First-principles data

CaSi (calcium monosilicide), (001)-oriented slab, approximately 10 Å thick, with Sr on the outermost Ca sites; DFT (PBEsol); average nearest-neighbor distance 2.736 Å; out-of-plane distance between the outermost atoms 8.574 Å; shortest interatomic distance between a substituted site and the remainder of the film 3.130 Å
In2AlP3 (Cc), (010) surface, 7.0 Å film; DFT (LDA); surface energy γ 0.76 J m⁻²
Zn6S4SeTe (P3m1), Al substituting for Zn (site 5 of 6), 16.7% Al; DFT (r2SCAN) (remark: doubtful); net spin magnetisation per cell 0.432 Bohr magnetons; max. atomic spin moment ms 0.092 Bohr magnetons
YbTe (Fm-3m), (001) surface, 9.3 Å film; DFT (r2SCAN) (remark: 4f levels left out); IP 4.84 eV